| Compound | Functional | Remark | Diffusion barrier along [1-10] [eV] | Diffusion barrier along [11-4] [eV] | Lowest-direction migration energy relative to bulk [eV] | Migration barrier in the easiest direction minus the bulk's, plus the segregation energy [eV] |
|---|---|---|---|---|---|---|
| diffusion of the Al vacancy along the Σ9 (221)[1-10] symmetric tilt grain boundary in CsCl-type NiAl | RPBE | not checked against measurements | 1.23 | 1.47 | -0.41 | -0.68 |